Simulation summary

PBEsol run on Al4Zr2C5 (space group R-3m), Au-on-Al substitution (site 1 of 2), 1/12 substitution finished: D(E) averaged from about 0.4 eV below to about 0.4 eV above EF = 0.228 states/eV per atom
PET-OMAD-S (machine-learned potential) run on Ti4CP2N (space group P-3m1), (11-20) surface, 6.3 Å film finished: E_surf = 2.5 J/m^2
LDA run on Nb2IrPd (space group P4/mmm), (110) surface, 6.0 Å film finished: work function φ = 4.2 eV
SevenNet-0 (machine-learned potential) run on BaCuBiAs (space group P4/nmm) finished: softest optical mode frequency at q = 0 (negative if unstable) = 21.32 cm^-1
PBEsol run on CsNa5Bi2 (space group P3m1) finished: a-axis lattice constant = 5.448 Å, c = 11.30 Å
LDA run on NbRh2Al(1 1 0) slab (space group P4/mmm), t_film = 6.1 Å (remark: doubtful: it includes the strain energy of another functional's geometry) finished: E_surf = 2.6 J/m^2
r2SCAN run on MgB7 (space group C2/m), Cl-on-B substitution (site 1 of 5), 1/56 substitution finished: ΔE_sub = 7.4 eV
r2SCAN run on Sr3MgAl8 (space group R3m), Sn-on-Al substitution (site 2 of 4), 1/32 substitution finished: ΔE_sub = -0.4 eV
r2SCAN run on HfAg3 (space group P4/nmm), neutral Hf vacancy, 32-site supercell, μ_Hf at the Hf-rich limit finished: E_form = 3.1 eV
HSE06 run on Ba4SbBr5 (space group C2/m) finished: calculated minimum vertical band gap = 2.354 eV
r2SCAN run on InPO4 (space group I-4) finished: calculated minimum vertical band gap = 4.452 eV
HSE12 run on ScBr3 (space group R-3), atomically thin sheet, 1-layer-thick film finished: calculated minimum vertical band gap = 4.884 eV [experimental value: bulk ScBr3 (R-3): optical gap = 3.5 eV (p to d band edge, approximate, optical absorption)]
SevenNet-0 (machine-learned potential) run on RhCo8(1 0 0) slab (space group I4/mmm), t_film = 11.2 Å finished: E_surf = 2.4 J/m^2
mBEEF run on MgZnS2(11-20) slab (space group P3m1), t_film = 3.9 Å finished: ionization potential = 7.0 eV
r2SCAN run on RuNi3Si4 (space group R3) finished: a-axis lattice constant = 6.354 Å, c = 7.909 Å
PBEsol+DMFT run on Mn3Co5Ni2 (space group P4/mmm) (remark: not the ground state) finished: largest long-lived d-shell local moment in the paramagnetic state = 2.410 μ_B, maximum short-time (τ = 0) d-shell moment = 2.937 μ_B
r2SCAN+rVV10 run on ZrS3 (space group P21/m), Ni substituting for Zr, 1 in 8 finished: a-axis lattice constant = 5.119 Å, b = 3.627 Å, c = 9.078 Å, mean distance between the dopant and its 8 nearest neighbours = 2.619 Å, change in average atomic volume = -0.111 %
LDA run on Mg4In2N (space group I4_1/amd) finished: D(E) averaged from about 0.4 eV below to about 0.4 eV above EF = 0.183 states/eV per atom
MACE-MPA-0 (machine-learned potential) run on SrCaIr2Si2 (space group P4mm), Ni-on-Ir substitution, 1/8 substitution (remark: doubtful: it relaxed to a cell whose proportions differ from the given one's by over 8%) finished: ΔE_sub = 1.0 eV
PET-OMat-S (machine-learned potential) run on Y2GaTe (space group Cmcm), (001) surface, 10.3 Å film finished: E_surf = 0.9 J/m^2
HSE06 run on PdSeO3, H-on-O substitution (3-fold site) in a sheet, 1/18 substitution (remark: doubtful: it relaxed to a cell whose proportions differ from the given one's by over 8%) finished: ΔE_sub = 2.7 eV
PBEsol+SOC run on UAsS (space group P4/nmm) (remark: doubtful: the cells may be in different spin or electronic states, so their differences needn't come from the stated change) finished: D(E) averaged from about 0.2 eV below to about 0.2 eV above EF = 1.622 states/eV per atom, largest local spin magnetic moment μ_spin = 1.285 μ_B, largest absolute orbital contribution to an atom's magnetic moment = 1.218 μ_B [experimental value: ordered moment = 1.2 μB (ZrSiS type, for U)]
r2SCAN run on CdSnAsSb (space group Cc), Mg-on-Cd substitution, 1/8 substitution finished: ΔE_sub = -0.7 eV
HSE06 run on BaPd2GeAs (space group I4/mmm) finished: D(E) averaged from about 0.4 eV below to about 0.4 eV above EF = 0.326 states/eV per atom